First-principles data

When Sc in place of one Al atom in the top plane of the Al-terminated RuAl(100) surface is calculated with rev-vdW-DF2, the height of Sc above the clean surface's top atoms is 0.29 Å, the displacement of Sc from the lattice site is 0.29 Å, the distance from Sc to the nearest Ru is 2.61 Å, the distance from Sc to the nearest Al is 3.05 Å, the Bader charge of Sc is 1.29 e and the largest displacement of a host atom is 0.05 Å.